Computed values

Sc7Zr5 [Cm]
functional: r2SCAN
spontaneous magnetization: 0.031 T
spin polarisation at the Fermi level: 2 %

triclinic MnNi6Ir2 [No. 2]
functional: r2SCAN
spontaneous magnetization: 0.94 T
spin polarisation at the Fermi level: -42 %

tetragonal Sc2FePd9 [No. 123]
functional: r2SCAN
spontaneous magnetization: 0.29 T
spin polarisation at the Fermi level: -22 %

tetragonal Ba2LaF8 [No. 139]
functional: r2SCAN
spontaneous magnetization: 0.069 T
spin polarisation at the Fermi level: -100 %

hexagonal Ba3Rh2ZrO9 [No. 194]
functional: r2SCAN
spontaneous magnetization: 0.11 T
spin polarisation at the Fermi level: -100 %

trigonal Sr3YTi2O9 [No. 164]
functional: r2SCAN
spontaneous magnetization: 0.058 T
spin polarisation at the Fermi level: -93 %

tetragonal YFeSb2 [No. 129]
functional: r2SCAN
spontaneous magnetization: 0.39 T
spin polarisation at the Fermi level: -49 %

orthorhombic Li3MnO4 [No. 31]
functional: r2SCAN+U
spontaneous magnetization: 0.28 T

rhombohedral Cs2NaMo3F12 [No. 166]
functional: r2SCAN+U
spontaneous magnetization: 0.32 T

orthorhombic CeSb2 [No. 64]
functional: r2SCAN+rVV10
spontaneous magnetization: 0.11 T
spin polarisation at the Fermi level: 66 %

hexagonal Co2Ir [No. 191]
functional: r2SCAN
spontaneous magnetization: 1.49 T
spin polarisation at the Fermi level: -24 %

BaMg30FeO32 [P4/mmm]
functional: r2SCAN+U
spontaneous magnetization: 0.074 T

KNa2LiFe2Ti2Si8O24 [Cc]
functional: r2SCAN+U
spontaneous magnetization: 0.20 T

monoclinic Tl2Cu2MnS4 [No. 12]
functional: r2SCAN
spontaneous magnetization: 0.23 T
spin polarisation at the Fermi level: 45 %

trigonal Cs3Li2PuCl9 [No. 164]
functional: r2SCAN+rVV10
spontaneous magnetization: 0.11 T

triclinic EuFeP2O7 [No. 2]
functional: r2SCAN+U
spontaneous magnetization: 0.26 T